Al3DyCl12 (space group P3112, No. 151)
functional: r²SCAN+rVV10 and r²SCAN
strongest infrared line: 578 cm-1
strongest infrared line's intensity: 476 km/mol
total infrared intensity: 2935 km/mol
highest polar longitudinal frequency: 590 cm-1

PbGe4O9 (space group C2)
functional: r2SCAN
strongest infrared line: 761 cm-1
strongest infrared line's intensity: 1459 km/mol
total infrared intensity: 10108 km/mol
highest polar longitudinal frequency: 947 cm-1

VKP2S7 (space group C2, No. 5)
functional: r²SCAN and HSE06
strongest infrared line: 596 cm-1
strongest infrared line's intensity: 977 km/mol
total infrared intensity: 4556 km/mol
highest polar longitudinal frequency: 631 cm-1

InAg2BSe4 (space group I-4, No. 82)
functional: r2SCAN
strongest infrared line: 530 cm-1
strongest infrared line's intensity: 885 km/mol
total infrared intensity: 1787 km/mol
highest polar longitudinal frequency: 543 cm-1

WSeS (space group P-3m1, No. 164)
functional: r²SCAN+rVV10 and r²SCAN
strongest infrared line: 252 cm-1
strongest infrared line's intensity: 15.0 km/mol
total infrared intensity: 20.9 km/mol
highest polar longitudinal frequency: 429 cm-1

BiSiTe3 (space group R-3, No. 148)
functional: r²SCAN+rVV10 and r²SCAN
strongest infrared line: 345 cm-1
strongest infrared line's intensity: 636 km/mol
total infrared intensity: 1384 km/mol
highest polar longitudinal frequency: 354 cm-1

Sc2Co2Ca5O12 (space group C2, No. 5)
functional: r²SCAN+U and HSE06
strongest infrared line: 366 cm-1
strongest infrared line's intensity: 3122 km/mol
total infrared intensity: 15719 km/mol
highest polar longitudinal frequency: 690 cm-1

WNiSr2O6 (space group I4/m, No. 87)
functional: r²SCAN+U and HSE06
strongest infrared line: 620 cm-1
strongest infrared line's intensity: 2818 km/mol
total infrared intensity: 9956 km/mol
highest polar longitudinal frequency: 768 cm-1

TiCrAgS4 (space group Cm, No. 8)
functional: r²SCAN and PBEsol+U
strongest infrared line: 76 cm-1
strongest infrared line's intensity: 1444 km/mol
total infrared intensity: 5215 km/mol
highest polar longitudinal frequency: 385 cm-1

Cu2RbBr3 (space group Cmcm, No. 63)
functional: r²SCAN+rVV10 and r²SCAN
strongest infrared line: 142 cm-1
strongest infrared line's intensity: 40.9 km/mol
total infrared intensity: 267 km/mol
highest polar longitudinal frequency: 222 cm-1

KNiIO6 (space group P312)
functional: r2SCAN
strongest infrared line: 517 cm-1
strongest infrared line's intensity: 2349 km/mol
total infrared intensity: 3820 km/mol
highest polar longitudinal frequency: 721 cm-1

AlSiSe3 (space group P-31m, No. 162)
functional: r²SCAN+rVV10 and r²SCAN
strongest infrared line: 233 cm-1
strongest infrared line's intensity: 1170 km/mol
total infrared intensity: 1819 km/mol
highest polar longitudinal frequency: 448 cm-1